Simulation summary

We ran DFT-PBEsol on the (101) surface of CaCo2Sn2 (I4/mmm) (7.8 Å film) and found that its vacuum work function is 4.0 eV. We ran DFT-r2SCAN on the Ag1 Au1 Sr1(110) surface (Pnma) (film 7.9 angstroms in thickness) and found that its vacuum work function is 3.3 eV. We ran DFT-r2SCAN on a slab cut parallel to the (001) plane of Au3 In1 (approximately 10 Å thick, with Al on the outermost In sites) (remark: doubtful) and found that its vacuum work function is 5.1 eV. We ran DFT-r2SCAN on the Ni1 P1 Sc1(100) surface (Pnma) (film 12.5 angstroms in thickness) and found that its vacuum work function is 4.7 eV.